Computed values

| crystal | functional | remark | result |
|---|---|---|---|
| RbHoS2(10-14) (R-3m) on a BaTiO3(210) (P4mm) substrate | r²SCAN+rVV10 with HSE06 band edges | 4f levels left out | VBO (RbHoS2 relative to BaTiO3) 0.927 eV; CBO (RbHoS2 relative to BaTiO3) 0.798 eV |
| KSmS2(10-14) (R-3m) on a SrS(100) (Fm-3m) substrate | r²SCAN+rVV10 with HSE06 band edges | 4f levels left out | VBO (KSmS2 relative to SrS) 0.123 eV; CBO (KSmS2 relative to SrS) -0.203 eV |
| Bi2GeTe4(0001) (R-3m) on a RbAgO(110) (I4/mmm) substrate | r²SCAN+rVV10 with HSE06 band edges | - | VBO (Bi2GeTe4 relative to RbAgO) 0.0398 eV; CBO (Bi2GeTe4 relative to RbAgO) -2.50 eV |
| RbHoO2(0001) (R-3m) on an InBr(010) (Cmcm) substrate, lattice match 2 | r²SCAN+rVV10 with HSE06 band edges | 4f levels left out | VBO (RbHoO2 relative to InBr) 0.499 eV; CBO (RbHoO2 relative to InBr) 4.26 eV |
| GaP(110) (F-43m) on a LaSeF(10-10) (P63/mmc) substrate | r²SCAN+rVV10 with HSE06 band edges | - | VBO (GaP relative to LaSeF) 0.796 eV; CBO (GaP relative to LaSeF) 0.560 eV |
| Pnma MoO3(100) on P63mc PbI2(0001) [4H polytype] | r²SCAN+rVV10 with HSE06 band edges | - | VBO (MoO3 relative to PbI2) -2.79 eV; CBO (MoO3 relative to PbI2) -1.79 eV |
| ScAlN2(010) (Pmc21) [wurtzite (10-10)] on a WSe2(0001) (P63/mmc) substrate, lattice match 2 | r²SCAN+rVV10 with HSE06 band edges | - | VBO (ScAlN2 relative to WSe2) 0.0920 eV; CBO (ScAlN2 relative to WSe2) 2.89 eV |
| Pmc21 AlInN2(010) [wurtzite (10-10)] on Cmcm MgTi2O5(110) | r²SCAN+rVV10 with HSE06 band edges | - | VBO (AlInN2 relative to MgTi2O5) 1.55 eV; CBO (AlInN2 relative to MgTi2O5) -0.383 eV |
| SrN2O6(110) (Pa-3) on a GaAs(110) (F-43m) substrate, lattice match 2 | r²SCAN+rVV10 with HSE06 band edges | - | VBO (SrN2O6 relative to GaAs) -4.43 eV; CBO (SrN2O6 relative to GaAs) 0.0496 eV |
| P4/nmm BaHI(001) on P42/mnm MgF2(100) | r²SCAN+rVV10 with HSE06 band edges | - | VBO (BaHI relative to MgF2) 5.41 eV; CBO (BaHI relative to MgF2) -0.732 eV |
| Ho2O2Se(0001) (P-3m1) on a MoSe2(0001) (P63/mmc) substrate | r²SCAN+rVV10 with HSE06 band edges | 4f levels left out | VBO (Ho2O2Se relative to MoSe2) 0.612 eV; CBO (Ho2O2Se relative to MoSe2) 2.17 eV |
| ZnSiAs2(101) (I-42d) on a BaSnO3(110) (Pm-3m) substrate, lattice match 2 | r²SCAN+rVV10 with HSE06 band edges | - | VBO (ZnSiAs2 relative to BaSnO3) 2.94 eV; CBO (ZnSiAs2 relative to BaSnO3) 2.05 eV |
| AlAs(110) (F-43m) on a RuSb2(110) (Pnnm) substrate | r²SCAN+rVV10 with HSE06 band edges | - | VBO (AlAs relative to RuSb2) -0.431 eV; CBO (AlAs relative to RuSb2) 1.03 eV |
| ZrS2(0001) (P-3m1) on a DyNiSb(110) (F-43m) substrate | r²SCAN+rVV10 with HSE06 band edges | 4f levels left out | VBO (ZrS2 relative to DyNiSb) -1.04 eV; CBO (ZrS2 relative to DyNiSb) 0.197 eV |
| Li2Se(110) (Fm-3m) on a Ge(110) (Fd-3m) substrate, lattice match 2 | r²SCAN+rVV10 with HSE06 band edges | - | VBO (Li2Se relative to Ge) -2.42 eV; CBO (Li2Se relative to Ge) 0.583 eV |
| GaN(110) (F-43m) on an InAs(110) (F-43m) substrate | r²SCAN+rVV10 with HSE06 band edges | - | VBO (GaN relative to InAs) -1.28 eV; CBO (GaN relative to InAs) 1.43 eV |
| F-43m GaAs(110) on Pm-3m SrZrO3(110), fit 4 | r²SCAN+rVV10 with HSE06 band edges | - | VBO (GaAs relative to SrZrO3) 3.54 eV; CBO (GaAs relative to SrZrO3) -0.00180 eV |
| P-4m2 AlGaAs2(100) [zincblende (110)] on Fd-3m Si(100) | r²SCAN+rVV10 with HSE06 band edges | - | VBO (AlGaAs2 relative to Si) -0.180 eV |
| P3121 Se(10-10) on P63mc ZnO(10-10) | r²SCAN+rVV10 with HSE06 band edges | - | VBO (Se relative to ZnO) 0.761 eV; CBO (Se relative to ZnO) -0.186 eV |
| Si(110) (Fd-3m) on a ZnGeN2(010) (Pna21) substrate, lattice match 2 | r²SCAN+rVV10 with HSE06 band edges | - | VBO (Si relative to ZnGeN2) 1.68 eV; CBO (Si relative to ZnGeN2) -0.466 eV |
| PdSe2(001) (Pbca) on a SrTiO3(110) (Pm-3m) substrate | r²SCAN+rVV10 with HSE06 band edges | - | VBO (PdSe2 relative to SrTiO3) 1.88 eV |
| InGaSb2(001) (P-4m2) [zincblende (100)] on a Ba2PdF6(100) (Cmce) substrate | r²SCAN+rVV10 with HSE06 band edges | - | VBO (InGaSb2 relative to Ba2PdF6) 3.05 eV; CBO (InGaSb2 relative to Ba2PdF6) -0.863 eV |
| Cu3TaTe4(100) (P-43m) on a PbSe(100) (Fm-3m) substrate | r²SCAN+rVV10 with HSE06 band edges | - | VBO (Cu3TaTe4 relative to PbSe) -0.546 eV; CBO (Cu3TaTe4 relative to PbSe) 0.776 eV |
| Fm-3m Xe(111) on P-3m1 SrMg2Bi2(0001) | r²SCAN+rVV10 with HSE06 band edges | - | VBO (Xe relative to SrMg2Bi2) -4.79 eV; CBO (Xe relative to SrMg2Bi2) 1.62 eV |
| R-3c Cr2O3(0001) on F-43m InP(111)B | r²SCAN+rVV10 with HSE06 band edges | - | VBO (Cr2O3 relative to InP) -1.58 eV; CBO (Cr2O3 relative to InP) 1.59 eV |
| InNbO4(010) (P2/c) on a BeS(110) (F-43m) substrate | r²SCAN+rVV10 with HSE06 band edges | - | VBO (InNbO4 relative to BeS) -2.55 eV; CBO (InNbO4 relative to BeS) -1.76 eV |
| TcP3(100) (Pnma) on a CuGaO2(11-20) (R-3m) substrate | r²SCAN+rVV10 with HSE06 band edges | - | VBO (TcP3 relative to CuGaO2) 0.277 eV; CBO (TcP3 relative to CuGaO2) -1.21 eV |
| NaTmS2(10-14) (R-3m) on a SnO2(100) (P42/mnm) substrate | r²SCAN+rVV10 with HSE06 band edges | 4f levels left out | VBO (NaTmS2 relative to SnO2) 2.53 eV; CBO (NaTmS2 relative to SnO2) 2.85 eV |
| Sr2B2O5(001) (P21/c) on a GaP(110) (F-43m) substrate | r²SCAN+rVV10 with HSE06 band edges | - | VBO (Sr2B2O5 relative to GaP) -3.89 eV; CBO (Sr2B2O5 relative to GaP) 0.0700 eV |
| Ba2Bi2O5(100) (P21/c) on a GeSe(100) (Pnma) substrate | r²SCAN+rVV10 with HSE06 band edges | - | VBO (Ba2Bi2O5 relative to GeSe) -2.23 eV; CBO (Ba2Bi2O5 relative to GeSe) -0.831 eV |
| Ca2Sn(100) (Pnma) on a BiGaO3(100) (Pcca) substrate | r²SCAN+rVV10 with HSE06 band edges | - | VBO (Ca2Sn relative to BiGaO3) 2.84 eV; CBO (Ca2Sn relative to BiGaO3) 0.274 eV |
| R-3m SrCN2(11-20) on I-42d CuInSe2(101), fit 2 | r²SCAN+rVV10 with HSE06 band edges | - | VBO (SrCN2 relative to CuInSe2) -1.23 eV; CBO (SrCN2 relative to CuInSe2) 2.43 eV |